ZnS (space group #156) (-2% (11-20) biaxial strain) was studied in MACE-MPA-0 (machine-learned potential), where its energy relative to the unstrained cell equals 6.460 meV/atom and its mean in-plane stress, positive in tension equals -2.570 GPa.
Al5GaN6 (space group #156) (-3% [0001] uniaxial strain) was studied in PBEsol+D3(BJ), where its energy relative to the unstrained cell equals 12.49 meV/atom and its uniaxial stress, positive in tension equals -12.42 GPa.